{"formula": "Au4GaSnSb2", "sg": "I4/mmm", "case": "neutral Ga vacancy, 32-atom cell, from the pure elements", "xc": "r2SCAN+D3(BJ)+SOC", "remark": "doubtful: it includes the strain energy of another functional's geometry", "formation energy [eV]": 1.12}
{"formula": "Ca₂RuPt₃Si₄", "sg": "P4̄m2", "case": "neutral Ru-on-Pt antisite defect (Ru_Pt) (5-fold site), 30-atom cell, from the pure elements", "xc": "PET-OMAD-S (machine-learned potential)", "formation energy [eV]": 1.07}
{"formula": "Hf₄AuSnN₂", "sg": "P6̄m2", "case": "neutral Sn vacancy (V_Sn), 32-atom cell, from the pure elements", "xc": "r²SCAN", "formation energy [eV]": 1.66}
{"formula": "Pd₂P", "sg": "P31m", "case": "neutral Pd vacancy (V_Pd) (4-fold site), 27-atom cell, P-rich", "xc": "r²SCAN", "formation energy [eV]": 0.07}
{"formula": "La₄Cu₄O₄SSe₃", "sg": "P4mm", "case": "neutral Se vacancy (V_Se) (site 2 of 2), 32-atom cell, from the pure elements", "xc": "r2SCAN+D3(BJ)", "formation energy [eV]": 3.15}
{"formula": "CoPdO₃", "sg": "R3̄", "case": "neutral interstitial O (Oᵢ), 40-atom cell, from the pure elements", "xc": "r2SCAN+rVV10", "formation energy [eV]": 2.38}
{"formula": "HgIn2S4", "sg": "I41/amd", "case": "neutral S interstitial, 28-atom cell, from the pure elements", "xc": "HSE06", "remark": "doubtful: it includes the strain energy of another functional's geometry", "formation energy [eV]": 1.70}
{"formula": "HfPt₃S₂Se₆", "sg": "Cm", "case": "neutral Se vacancy (V_Se) (site 4 of 6), 24-atom cell, from the pure elements", "xc": "HSE06+D3(BJ)", "remark": "doubtful: it includes the strain energy of another functional's geometry", "formation energy [eV]": 2.63}
{"formula": "Zr₂ZnSi", "sg": "Amm2", "case": "neutral Zr vacancy (V_Zr) (next to 4 Si and 3 Zn), 28-atom cell, from the pure elements", "xc": "PBEsol", "formation energy [eV]": 4.41}
{"formula": "CuInCrS₄", "sg": "Imma", "case": "neutral interstitial Cr (Crᵢ), 28-atom cell, from the pure elements", "xc": "rVV10", "remark": "doubtful: it includes the strain energy of another functional's geometry", "formation energy [eV]": -0.76}
{"formula": "Fe₄Ni₃", "sg": "P1̄", "case": "neutral Fe vacancy (V_Fe) (site 1 of 5), 28-atom cell, Fe-rich", "xc": "r2SCAN+rVV10", "remark": "doubtful: it includes the strain energy of another functional's geometry", "formation energy [eV]": 1.69}
{"formula": "ZrTiSi₂Se₂", "sg": "P4mm", "case": "neutral interstitial Se (Seᵢ), 48-atom cell, from the pure elements", "xc": "PBEsol", "remark": "doubtful", "formation energy [eV]": 4.83}
{"formula": "MoGeO₄", "sg": "I4₁md", "case": "neutral Ge-on-Mo antisite defect (Ge_Mo), 24-atom cell, from the pure elements", "xc": "LDA", "remark": "doubtful: it includes the strain energy of another functional's geometry", "formation energy [eV]": 0.57}
{"formula": "Y₄Rh₃Pd", "sg": "P4/mmm", "case": "neutral Pd-on-Rh antisite defect (Pd_Rh) (site 2 of 3), 32-atom cell, from the pure elements", "xc": "PBEsol", "formation energy [eV]": -0.12}
{"formula": "AuAg₄Ga", "sg": "Amm2", "case": "neutral Au vacancy (V_Au), 36-atom cell, from the pure elements", "xc": "PET-MAD-S 1.6 (machine-learned potential)", "formation energy [eV]": 0.98}
{"formula": "MgZr3Ni8", "sg": "Cm", "case": "neutral Mg-on-Ni antisite (site 4 of 4), 36-atom cell, from the pure elements", "xc": "r²SCAN", "formation energy [eV]": 1.32}